Calculated properties

r2SCAN+rVV10 run on HgGeS (space group Pmmn) finished: optical absorption per unit volume of a small spherical particle in water between 400 and 700 nm = 9.3 μm²/μm³, optical absorption per unit volume of a small spherical particle in water between 700 and 1350 nm = 1.4 μm²/μm³
r2SCAN run on NbSiAs (space group P4/nmm) finished: optical absorption per unit volume of a small spherical particle in water between 400 and 700 nm = 6.3 μm²/μm³, optical absorption per unit volume of a small spherical particle in water between 700 and 1350 nm = 3.6 μm²/μm³
r2SCAN run on Zr2Ni3 (space group Cmce) finished: optical absorption per unit volume of a small spherical particle in water between 400 and 700 nm = 14 μm²/μm³, optical absorption per unit volume of a small spherical particle in water between 700 and 1350 nm = 3.6 μm²/μm³
r2SCAN run on Mg3RhZn (space group Pmmn) finished: optical absorption per unit volume of a small spherical particle in water between 400 and 700 nm = 21 μm²/μm³, optical absorption per unit volume of a small spherical particle in water between 700 and 1350 nm = 5.1 μm²/μm³
r2SCAN run on Cu3Ti4O12 (space group Im-3) finished: optical absorption per unit volume of a small spherical particle in water between 400 and 700 nm = 8.2 μm²/μm³, optical absorption per unit volume of a small spherical particle in water between 700 and 1350 nm = 2.4 μm²/μm³
r2SCAN run on BaPtSi (space group P2_1/c) finished: optical absorption per unit volume of a small spherical particle in water between 400 and 700 nm = 21 μm²/μm³, optical absorption per unit volume of a small spherical particle in water between 700 and 1350 nm = 7.3 μm²/μm³
r2SCAN run on Rh4Zn2SnSi (space group P4/mmm) finished: optical absorption per unit volume of a small spherical particle in water between 400 and 700 nm = 18 μm²/μm³, optical absorption per unit volume of a small spherical particle in water between 700 and 1350 nm = 6.9 μm²/μm³
r2SCAN run on CaLa2Pd4As4 (space group Pmmm) finished: optical absorption per unit volume of a small spherical particle in water between 400 and 700 nm = 13 μm²/μm³, optical absorption per unit volume of a small spherical particle in water between 700 and 1350 nm = 6.3 μm²/μm³
r2SCAN run on W5Mo7 (space group P2/m) finished: optical absorption per unit volume of a small spherical particle in water between 400 and 700 nm = 9.4 μm²/μm³, optical absorption per unit volume of a small spherical particle in water between 700 and 1350 nm = 5.0 μm²/μm³
r2SCAN run on BaAg2AlS4 (space group I222) finished: optical absorption per unit volume of a small spherical particle in water between 400 and 700 nm = 4.6 μm²/μm³, optical absorption per unit volume of a small spherical particle in water between 700 and 1350 nm = 10 μm²/μm³
r2SCAN run on WNi5Zn4 (space group P4/mmm) finished: optical absorption per unit volume of a small spherical particle in water between 400 and 700 nm = 20 μm²/μm³, optical absorption per unit volume of a small spherical particle in water between 700 and 1350 nm = 4.7 μm²/μm³
r2SCAN run on LiCrAl6 (space group P4/mmm) finished: optical absorption per unit volume of a small spherical particle in water between 400 and 700 nm = 8.3 μm²/μm³, optical absorption per unit volume of a small spherical particle in water between 700 and 1350 nm = 2.5 μm²/μm³
r2SCAN run on Ti4Co5Al (space group P4/mmm) finished: optical absorption per unit volume of a small spherical particle in water between 400 and 700 nm = 7.9 μm²/μm³, optical absorption per unit volume of a small spherical particle in water between 700 and 1350 nm = 5.5 μm²/μm³
r2SCAN run on Nb2V4C3P3 (space group C2/c) finished: optical absorption per unit volume of a small spherical particle in water between 400 and 700 nm = 12 μm²/μm³, optical absorption per unit volume of a small spherical particle in water between 700 and 1350 nm = 5.0 μm²/μm³
r2SCAN run on YMgRh4In2 (space group P4/mmm) finished: optical absorption per unit volume of a small spherical particle in water between 400 and 700 nm = 16 μm²/μm³, optical absorption per unit volume of a small spherical particle in water between 700 and 1350 nm = 4.8 μm²/μm³
r2SCAN run on Y5GaAl4 (space group P4/mmm) finished: optical absorption per unit volume of a small spherical particle in water between 400 and 700 nm = 12 μm²/μm³, optical absorption per unit volume of a small spherical particle in water between 700 and 1350 nm = 2.7 μm²/μm³